r2SCAN+rVV10 run on Cs2Rh3Nb3Te12 (P1) finished: volume = 34.8 Å³/atom
HSEsol run on ordered GeSe0.5S0.5 (Pmc2_1) finished: volume = 21.3 Å³/atom